First-principles data

CaScSb₂ (calcium scandium antimonide) (I4/mmm, #139) (+3.6% biaxial strain in the (001) plane) was studied in LDA (VWN), where its DOS within ~0.2 eV of E_F equals 0.722 states/eV per atom. Within r2SCAN+D3(BJ), ordered In₀.₇₅Ga₀.₂₅As (I4/mmm, #139) is found to have a DOS within ~0.2 eV of E_F of 0.537 states/eV per atom. Pd₃Co₃Pt₂Ni₂ intermetallic (P4mm, #99) (on the lattice of Fe3Co3Pt2Ni2) was studied in r²SCAN, where its DOS within ~0.2 eV of E_F equals 0.896 states/eV per atom, its spin polarization near E_F equals -69.54 % and its largest atomic spin magnetic moment equals 2.093 μ_B. Within r²SCAN, a two-dimensional crystal of TiReSe₄ (titanium rhenium selenide) is found to have a DOS within ~0.2 eV of E_F of 0.318 states/eV per atom.